Task: estimate the rVV10 result for neutral interstitial lithium in monoclinic GeS2O8 (C2/m) (33-atom supercell, referenced to the pure elements).
Answer: defect formation energy -3.13 eV

Q: What does HSE06 hybrid DFT give for a neutral Sc vacancy in ScHf2Pt2 (P4/mbm) (30-atom cell, from the pure elements) (remark: doubtful: it includes the strain energy of another functional's geometry)?
A: The defect formation energy is 2.22 eV.

Q: What does DFT-LDA give for neutral interstitial copper in triclinic Ge6SSe4Te (P1) (24-atom supercell, referenced to the pure elements) (remark: doubtful: it includes the strain energy of another functional's geometry)?
A: The defect formation energy is 1.22 eV.

Task: estimate the rVV10 result for a neutral Se-on-Ta antisite in Hf2TaS4Se2 (P3m1) (36-atom cell, from the pure elements).
Answer: defect formation energy 2.94 eV

Task: estimate the r2SCAN+rVV10 result for a neutral cadmium monovacancy (site 2 of 4) in tetragonal ordered Cd0.625Hg0.375Te (P-4) (32-atom supercell, referenced to the pure elements).
Answer: defect formation energy 2.55 eV

Q: What does HSE06 hybrid DFT give for a neutral yttrium monovacancy in hexagonal Y3CuSiSe7 (P6_3) (24-atom supercell, referenced to the pure elements) (remark: doubtful: it includes the strain energy of another functional's geometry)?
A: The defect formation energy is 8.45 eV.

Task: estimate the r2SCAN meta-GGA result for a neutral tellurium monovacancy (2-fold site) in monoclinic As2Te5 (C2/m) (supercell of 35 atoms, under arsenic-rich conditions) (remark: doubtful: it includes the strain energy of another functional's geometry).
Answer: defect formation energy 0.57 eV

Task: estimate the DFT-LDA result for a neutral W interstitial in CaWO4 (C2/c) (24-atom cell, from the pure elements) (remark: doubtful: it includes the strain energy of another functional's geometry).
Answer: defect formation energy 3.49 eV

Task: estimate the vdW-DF-cx result for a neutral nitrogen self-interstitial in hexagonal Zr4InGeN2 (P-6m2) (32-atom supercell, referenced to the pure elements) (remark: doubtful: it includes the strain energy of another functional's geometry).
Answer: defect formation energy -0.34 eV

Q: What does DFT (PBEsol) give for a neutral fluorine self-interstitial in trigonal LiCaGaF6 (P312) (27-atom supercell, referenced to the pure elements)?
A: The defect formation energy is 0.91 eV.

Q: What does r2SCAN+rVV10 give for a neutral bismuth self-interstitial in trigonal Ba3Rh2BiO9 (P-3m1) (30-atom supercell, referenced to the pure elements)?
A: The defect formation energy is 3.53 eV.

Task: estimate the N12 result for a neutral rhodium monovacancy (site 2 of 2) in tetragonal ScZrRh6 (P4/mmm) (32-atom supercell, referenced to the pure elements) (remark: doubtful: it includes the strain energy of another functional's geometry).
Answer: defect formation energy 2.42 eV

Q: What does rSCAN give for a neutral tellurium monovacancy in monoclinic ordered PbS0.4Se0.2Te0.4 (C2/m) (30-atom supercell, referenced to the pure elements) (remark: doubtful: it includes the strain energy of another functional's geometry)?
A: The defect formation energy is 1.97 eV.

Q: What does r2SCAN meta-GGA give for a neutral Ba vacancy (10-fold site) in Ba3VO5 (I4/mcm) (36-atom cell, from the pure elements)?
A: The defect formation energy is 2.59 eV.

Task: estimate the rVV10 result for a neutral selenium monovacancy (site 2 of 3) in trigonal Mo3VS5Se3 (P3m1) (36-atom supercell, referenced to the pure elements).
Answer: defect formation energy 2.46 eV

Q: What does PET-OMat-S (machine-learned potential) give for neutral palladium on the manganese site in tetragonal MnPd2Ga (P4/mmm) (32-atom supercell, referenced to the pure elements)?
A: The defect formation energy is -0.42 eV.